Computed values

a-SiO2 (4.1 OH/nm²), reaction Mo(CO)6 → Mo(CO)5* + CO at a full inhibitor layer of methanesulfonic acid (bound by MeSO3H + OH* → CH3SO3* + H2O; 3.4 per nm²), less one molecule per cell,, A = 1.45 nm², P = 10 Pa by transition-state theory on optB88-vdW//r²SCAN+rVV10 (remark: not checked against measurements; one patch of a glass that a learned potential made; the slab has a lower form; with estimated vibrations) → log10 of the net rate per site in s⁻¹, ignoring competing reactions (150 °C) -5.3, log10 of the net rate per site in s⁻¹, ignoring competing reactions (250 °C) -3.9, log10 of the net rate per site in s⁻¹, ignoring competing reactions (350 °C) -3.1